SiMe3Cl adsorbed on amorphous SiO2 with 4.1 Si-CH3 per nm², coverage 0.69 per nm², intact by RPBE-D3//r2SCAN+rVV10 (remark: not checked against measurements; one small patch, and a learned potential made the glass) => adsorption energy (negative if bound) -0.50 eV
H2O adsorbed on hydroxylated monoclinic ZrO2(-111), with 2.3 terminal OH, 2.3 bridging OH and 2.3 H2O per nm², undissociated, 0.75 molecules/nm² by RPBE-D3//r2SCAN+rVV10 (remark: not checked against measurements) => adsorption energy (negative if bound) -0.77 eV
TiF<sub>4</sub> adsorption complex on OH-covered amorphous HfO<sub>2</sub>, with 6.7 OH groups/nm², undissociated, 0.84 molecules/nm² by rev-vdW-DF2//r2SCAN+rVV10 (remark: not checked against measurements; partly dissociated, with a bond stretched by over 18%; one small patch, and a learned potential made the glass; a bond of the surface opens) => adsorption energy (negative if bound) -1.99 eV
HNEt2 adsorbed on bare anatase TiO2(101), coverage 0.86 per nm², intact by ωB97M-V//r2SCAN+rVV10 => adsorption energy (negative if bound) -1.58 eV
Mo(CO)₆ on O-terminated TiN(111), with 1 ML O in the next-layer N sites and 1/3 of the O atoms capped by H, molecularly adsorbed at 1.08 per nm² by r2SCAN+rVV10 (remark: not checked against measurements; an idealized termination) => adsorption energy (negative if bound) -0.52 eV
N2H4 adsorbed on Rh(111) precovered with 4.0 NH per nm², 1.01 nm² cell by r2SCAN+rVV10//rev-vdW-DF2 (remark: the same calculation in rev-vdW-DF2 missed its lab check on clean surfaces; the slab's lower magnetic state isn't used) => adsorption energy (negative if bound) -1.40 eV, change in adsorption energy from the clean surface (positive if weaker) 0.36 eV
acetylacetone (enol) adsorbed on bare α-Al2O3(0001), undissociated, 0.73 molecules/nm² by RPBE-D3//r2SCAN+rVV10 (remark: at best metastable, as a reacted form is lower in r2SCAN+rVV10) => adsorption energy (negative if bound) -1.80 eV
EtOH adsorbed on Si(100)-(2×1), with one NH2 and one H on each dimer, and every NH2 on the same side of the row, undissociated, 0.85 molecules/nm² by HSE06-D3//r2SCAN+rVV10 (remark: not checked against measurements) => adsorption energy (negative if bound) -0.64 eV